First-principles data

1. Ge1 Ni2 Sc1 in Fm-3m, No. 225: r2SCAN net magnetic moment μ 0.00 Bohr magnetons per atom
2. Hf3 Mg1 S6 in C2/m, No. 12, wavelength: 633, thickness: 10: r2SCAN+rVV10, from the optical spectrum plasma frequency of the Drude term 3.91 eV
3. MgGaAlSiN4 in Pc: r2SCAN+rVV10 density 3.98 g cm⁻³, E_hull (compound itself excluded from the hull) 5 meV atom⁻¹, atomisation energy per atom 5.38 eV/atom
4. NaSbSe2 in Fd-3m, carriers: both: HSE06 with spin-orbit coupling where it matters, averaged at 300 K, over all directions direction-averaged hole mass from HSE06 1.22 mₑ
5. chalcopyrite MgSnAs2, temperature: 600, bands: hse06, carriers: electrons, doping: 19: AMSET without the carriers' screening of phonons (r2SCAN's bands fitted to HSE06's, with spin-orbit coupling) Seebeck coefficient calculated with AMSET at 600 K and an electron concentration of 10¹⁹ cm⁻³ -136 uV/K
6. Bi8 O28 Ti5 Zr3 in P1, No. 1: HSE06 E_form -2.33 eV/atom
7. Ba1 Cd1 S4 Si1 in Ama2, No. 40: r2SCAN+rVV10 G 18 GPa, Young's modulus of elasticity 47 GPa
8. N1 Ta1 W2 (001) surface in P4/nmm, No. 129: r2SCAN surface energy 1.49 J m⁻²
9. sodium tantalate in R-3c, No. 167: HSE06 net magnetic moment μ 0.00 Bohr magnetons per atom
10. Fe1 O4 Rb1 Si1 in P2_1, No. 4: r2SCAN+U+rVV10 largest atomic magnetic moment 3.81 μB, μ_0M_s 0.00 T, energy of the lowest non-ferromagnetic order relative to the ferromagnetic state -7 meV per magnetic atom
11. Co3 Fe4 Sn1 in R-3m, No. 166: r2SCAN mean atomic volume 12.7 Å^3/atom
12. Ag1 Zn3 in Pm-3m, No. 221: r2SCAN, from the Fermi surface mean plasma frequency 9.41 eV